{"formula": "Ba₃LiZn₂Cd₃Ga₆", "sg": "C2", "xc": "PET-OMAD-S (machine-learned potential)", "energy of formation [eV per atom]": -0.33}